Crystal	Symmetry	Theory	Remark	Lowest optical phonon at the zone centre (negative if imaginary) [cm⁻¹]
Ba2MnTeO6	Fm-3m	HSE06 hybrid DFT	not the ground state	100.2